Simulation summary

Calculations on an O atom (of a hydroxyl; neighbours Ga at 1.92 Å (which has 5 O), Zn at 2.09 Å (4 O), Zn at 2.13 Å (4 O); H at 0.979 Å; 0.98 Å from the defect) at interstitial H (charge +1; as a hydroxyl; nearest metals Zn at 2.4 Å, Zn at 2.4 Å, Zn at 2.4 Å, Ga at 2.4 Å and In at 2.7 Å) in InGaZnO$_{4}$ (amorphous, low density, 5.53 g/cm³) with DFT (r2SCAN) (remark: such values missed their lab check; a learned potential made the glass) yield a quadrupole coupling C_Q of ¹⁷O of -6.23 MHz and a field-gradient asymmetry η of 0.57.

Calculations on a substitutional B impurity at the Al site adjacent to a vacancy on the Al sublattice ($\mathrm{B_{Al}}$–$\mathrm{V_{Al}}$) in wurtzite AlN (#186) (charge 0, spin 3/2, about C1 symmetry, nucleus: Al with 4 N at 1.87 to 1.93 Å, 1.93 Å from the atom with the most spin) with hybrid DFT (HSE06) yield a quadrupole coupling eQVzz/h of ²⁷Al of 4.57 MHz, a field-gradient asymmetry η of 0.46, a net spin on the atom (in its Voronoi cell) of -0.002 electrons, a net s spin on the atom (in its PAW sphere) of -0.003 electrons, a net p spin on the atom (in its PAW sphere) of -0.005 electrons and a net d spin on the atom (in its PAW sphere) of 0.003 electrons.

With CCSD(T)//PBE0-D3(BJ), we obtain for the gas-phase reaction MoH5 → MoH4 + H (remark: not checked against measurements) a bond dissociation enthalpy at 298 K of 217.5 kJ/mol.

With HSE06 on r2SCAN geometries, we obtain for an O atom (bonded to 2 In and 2 Zn; 2.72 Å from the defect) at an O vacancy (charge 0; the missing O was bonded to 2 In and 2 Zn; nearest metals In at 1.5 Å, Zn at 1.9 Å, In at 2.6 Å, Zn at 3.0 Å and Zn at 3.0 Å) in amorphous indium-zinc oxide (1:2 In:Zn) (remark: such values missed their lab check; a learned potential made the glass) a quadrupole coupling C_Q of ¹⁷O of 2.30 MHz.

With DFT (r2SCAN), we obtain for an interstitial O2 molecule in amorphous In-Ga-Zn oxide (In:Ga:Zn = 5:1:6) (at a site beside a void where it rests at charge 0 as a triplet O2 molecule, with O bonded to Zn at 2.41 Å, and O bonded to Zn at 2.44 Å, Zn at 2.47 Å) (remark: a learned potential made the glass; not checked against measurements, and a related check on crystals missed; one site in one model) a transition level below conduction band (0/-1) of 0.33 eV.

With PBE0-D3(BJ)//ωB97X-D3(BJ), we obtain for the gas-phase dissociation InMe3(NCMe) → InMe2(NCMe) + CH3 (NCMe: acetonitrile) (remark: not checked against measurements) a bond dissociation energy at 0 K of 2.70 eV.

Calculations on Al(111) with one top-layer Al atom replaced by Mg with rev-vdW-DF2 yield a height of Mg above the clean surface's top atoms of 0.33 Å, a displacement of Mg from the lattice site of 0.33 Å, a distance from Mg to the nearest Al of 2.89 Å, a Bader charge of Mg of 1.33 e and a largest displacement of a host atom of 0.04 Å.

With B2GP-PLYP-D3(BJ)//ωB97X-D3(BJ), we obtain for the gas-phase dissociative ionization e⁻ + InHCl2 → InHCl⁺ + Cl + 2 e⁻ (remark: not checked against measurements) a thermochemical threshold energy at 0 K of 11.25 eV.